Simulation summary

Compound, Symmetry, Theory, Remark, Magnetic moment [μB/atom]
hexagonal Ta₅Si₃, P6₃/mcm, DFT (PBE), -, 0.0
orthorhombic lanthanum yttrium germanide (LaYGe₃), Cmcm, DFT (r2SCAN), -, 0.0
trigonal Mg₁₃TlPb₅ intermetallic, P3m1, DFT (PBEsol), -, 0.0
LiCuS, Pnma, DFT (r2SCAN), -, 0.0
rhombohedral lithium copper selenide (LiCu₃Se₃), R3̄, r2SCAN+rVV10, -, 0.0
tetragonal ZrAsS, P4/nmm, DFT (r2SCAN), -, 0.0
ullmannite-type IrBiS, -, r2SCAN+D4, -, 0.0
Tl2CuMnCl6, Cmmm, r2SCAN+U+rVV10, -, 0.4
trigonal ZrNI, P3̄m1, DFT (r2SCAN), -, 0.0
rhombohedral potassium lithium scandium telluride (KLiSc₂Te₄), R3̄m, r2SCAN+rVV10, -, 0.0
tetragonal CuBa₂TeO₆, I4/mmm, DFT (r2SCAN), -, 0.0
tetragonal Na₁₁O₄N, I4/m, DFT (r2SCAN), -, 0.0
triclinic rubidium barium chromium iodide (Rb₂BaCrI₆), P1̄, r2SCAN+rVV10, the magnetic order is undecided, 0.0
monoclinic copper mercury sulfide (Cu₂Hg₂S₃), C2, DFT (r2SCAN), -, 0.0
AlB2-type HfB2, P6/mmm, DFT (PBE), -, 0.0
tetragonal nickel silicide (Ni₂Si), I4/mcm, DFT (r2SCAN), -, 0.0
tetragonal Rb₂AuSn intermetallic, I4̄2m, DFT (r2SCAN), -, 0.0
tetragonal cesium lithium tin arsenide (CsLiSnAs₂), I4̄m2, DFT (r2SCAN), -, 0.0
Li4SiB, R-3m, DFT (PBE), -, 0.0
monoclinic cesium thallium fluoride (CsTl₄F₅), C2/m, r2SCAN+rVV10, -, 0.0
orthorhombic MoPt₂ intermetallic, Immm, DFT (r2SCAN), -, 0.0
tetragonal TaOCl₃, P4₂/mnm, r2SCAN+rVV10, -, 0.0
orthorhombic barium terbium nickel oxide (BaTb₂NiO₅), Immm, r2SCAN+rVV10, 4f moments left out, 0.0
trigonal manganese iron germanide (MnFeGe₃), P3m1, DFT (PBE), -, 0.0
hexagonal Y₃Hg₂Ga₄ intermetallic, P6̄2m, DFT (r2SCAN), -, 0.0
rhombohedral lithium thallium oxide (LiTlO), R3̄m, DFT (r2SCAN), -, 0.0
hexagonal calcium palladium boride (Ca₂Pd₉B₆), P6/mmm, DFT (r2SCAN), -, 0.0
orthorhombic manganese nickel phosphide (MnNi₄P), Pmn2₁, DFT (r2SCAN), -, 0.8
beta-NaFeO2-type GaLiSe₂, -, DFT (r2SCAN), -, 0.0
monoclinic Ba(OH)₂·H₂O, Cm, DFT (r2SCAN), -, 0.0
orthorhombic barium iridium carbide (Ba₂IrC₂), Pnma, DFT (PBE), -, 0.0
orthorhombic cesium cobalt oxide (Cs₃Co₂O₅), P2₁2₁2₁, r2SCAN+U, -, 0.1